Calculated properties

Na4Ag2PSb in Amm2, neutral Sb vacancy, 32-atom cell, from the pure elements by LDA (remark: doubtful: it includes the strain energy of another functional's geometry) → formation energy 2.56 eV
Zr₃Te, film with its surfaces parallel to the (110) planes, ~10 Å thick, outermost Te replaced by Se by HSE → density of states within about 0.2 eV of the Fermi level 0.701 states/eV per atom
monoclinic MnFe₂Ni₂ in C2/m by PBEsol+DMFT → largest lasting moment of a d shell in the paramagnet 0.889 μB, largest instantaneous moment of a d shell 2.131 μB, mass enhancement of the quasiparticles 2.026
orthorhombic perovskite ScVO₃, (001) slab, 7.5 Å thick film by r²SCAN+rVV10 → surface energy 1.90 J/m²
Zr2RuZn in P4/mmm, (110) surface, 11.5 Å film by GGA-PBEsol → calculated band gap 0.00 eV
orthorhombic LaZn₂GaGe in Imm2, (010) slab, 6.4 Å thick film by HSE (remark: doubtful: it includes the strain energy of another functional's geometry) → surface energy 0.92 J/m²
trigonal LiNbO₃, point defect Ge_Li, substituted fraction x = 1/8 by r²SCAN → calculated widest gap near the Fermi level 1.842 eV, calculated gap between filled and empty levels 0.000 eV [measured: undoped LiNbO3 (trigonal, R3c): band gap = 4.2 eV (single crystal)]
RaO in Fm-3m by GGA-PBEsol → formation energy -2.39 eV per atom
VNbO4 in P2/c by r²SCAN → calculated band gap 0.32 eV
rhombohedral ordered ScP₀.₅As₀.₅ in R3̄m, neutral point defect Vac_P, 28-atom host supercell by TM → density of states within about 0.4 eV of the Fermi level 0.245 states/eV per atom
orthorhombic ordered Mg₀.₁₂₅Cd₀.₈₇₅Te in Fmm2, neutral point defect Vac_Te (site 3 of 4), 32-atom host supercell by r²SCAN → calculated widest gap near the Fermi level 1.586 eV, calculated gap between filled and empty levels 1.586 eV
monoclinic Na₂LaReN₄ in C2 by r²SCAN → median energy of the optical transitions 5.325 eV
cubic Hf₆Zr₂N in Fm3̄m, (111) slab, 5.1 Å thick film by optB88-vdW → density of states within about 0.2 eV of the Fermi level 1.409 states/eV per atom
triclinic ordered BiSbS₀.₅Te₂.₅ in P1̄, point defect P_Sb, substituted fraction x = 1/6 by r²SCAN-L (remark: doubtful: it includes the strain energy of another functional's geometry) → substitution energy 0.85 eV
hexagonal MnPtGe in P6̄m2, (112̄0) slab, 4.2 Å thick film by r²SCAN → work function 4.42 eV
rhombohedral Sc₄PtNi₂Au in R3̄m, (101̄0) slab, 6.6 Å thick film by HSE → work function 3.35 eV